First-principles data

Task: estimate the r2SCAN+rVV10 result for S substituting for Cl (site 2 of 2) in Na2CaPbCl6 (space group R3) (1 in 18).
Answer: net spin moment of the cell 1 μB and largest spin moment on one atom 0.750 μB

Task: estimate the r2SCAN+rVV10 result for a nanosheet of TiSe2 (space group P63/mmc) (1 layer).
Answer: density of states within about 0.2 eV of the Fermi level 0.274 states/eV per atom

Q: What does DFT-PBEsol give for the (010) surface of CaMg5Cu2 (space group Immm) (4.1 Å film)?
A: The surface energy is 0.83 J/m².

Task: estimate the DFT-HSE06 result for Rh3BSn (space group P4/mbm).
Answer: density of states within about 0.2 eV of the Fermi level 0.180 states/eV per atom

Q: What does DD-r2SCANH give for a neutral Hg interstitial in MgHgSe2 (space group P21/m) (32-atom cell)?
A: The calculated widest gap near the Fermi level is 1.017 eV and the calculated gap between filled and empty levels is 1.017 eV.

Q: What does r2SCAN+rVV10 give for the point defect Br_Se in a sheet of Mo2S2SeTe (1 in 6)?
A: The net spin moment of the cell is 1 μB and the largest spin moment on one atom is 0.429 μB.

Task: estimate the DFT-HSE06 result for ZnInSn (space group F-43m).
Answer: density of states within about 0.4 eV of the Fermi level 0.396 states/eV per atom

Q: What does r2SCAN+D3(BJ)-ATM give for the point defect As_O (3-fold site) in sodalite-type Ca4Al6O13 (1 in 26)?
A: The calculated widest gap near the Fermi level is 1.571 eV and the calculated gap between filled and empty levels is 1.571 eV.

Task: estimate the DFT-HSE06 result for the ZrVSb(100) surface (space group I4/mmm) (8.0 Å film).
Answer: density of states within about 0.2 eV of the Fermi level 0.445 states/eV per atom

Task: estimate the DFT-r2SCAN result for the point defect Na_Sr in RaSrBr4 (space group R-3m) (1 in 4) (remark: doubtful).
Answer: net spin moment of the cell 0.500 μB and largest spin moment on one atom 0.038 μB

Task: estimate the MACE-MPA-0 (machine-learned potential) result for YCo2Ir3 (space group Cmmm) (remark: doubtful: the cell and its end members may not have kept one structure).
Answer: energy of mixing from YCo5 and YIr5 in the P6/mmm structure -52.95 meV/atom

Task: estimate the TM result for CsZnAs (space group C2/m) (remark: doubtful).
Answer: mean electron mass 0.22 electron masses